1. Be4FeGe (F-43m): hybrid DFT (HSE06) (remark: doubtful: it includes the strain energy of another functional's geometry) heat of formation 0.1 eV atom⁻¹
2. Ti2TaAl (P4/mmm): DFT-PBEsol heat of formation -0.2 eV atom⁻¹
3. LiNaTa2O6 (Amm2): MACE-MPA-0 (machine-learned potential) heat of formation -2.8 eV atom⁻¹
4. BaCaFeN2 (C2/m): PET-OMat-S (machine-learned potential) heat of formation -0.6 eV atom⁻¹